At the r2SCAN+rVV10 level, the reaction GaCl3 → GaCl2* + Cl* at a full inhibitor layer of (dimethylamino)trimethylsilane (bound by SiMe3(NMe2) + H* → SiC3H9* + C2H7N; 2.5 per nm²), less one molecule per cell, on amorphous HfO2 with 6.7×10¹⁴ OH/cm² (lateral cell area: 1.19 nm²) (remark: not checked against measurements; one patch of a glass that a learned potential made) shows a reaction energy (from the separated reactants to the adsorbed products) of -2.20 eV.